Calculated properties

Task: estimate the HSE result for tetragonal Na2Zn3Ge3P4S4 (P-4).
Answer: average volume per atom 21.9 Å^3/atom

Task: estimate the r²SCAN result for rhombohedral La4NiOs6Pt (R-3m).
Answer: average volume per atom 19.0 Å^3/atom

Q: What does rev-vdW-DF2 give for tetragonal Ba2O (P4/nmm)?
A: The average volume per atom is 40.0 Å^3/atom.

Task: estimate the r²SCAN+U result for triclinic NiSnGe2O7 (P1).
Answer: average volume per atom 12.0 Å^3/atom

Q: What does HSE give for SrLaTiTaO4N2 (P21)?
A: The average volume per atom is 12.6 Å^3/atom.

Task: estimate the r²SCAN result for orthorhombic Cr4TiMoN6 (Pmmn).
Answer: average volume per atom 9.2 Å^3/atom

Task: estimate the r²SCAN+rVV10 result for trigonal Cu3PO4 (copper(I) phosphate) (P-3m1).
Answer: average volume per atom 11.0 Å^3/atom

Q: What does HSE give for monoclinic SrLaMgTaO6 (Pc)?
A: The average volume per atom is 12.7 Å^3/atom.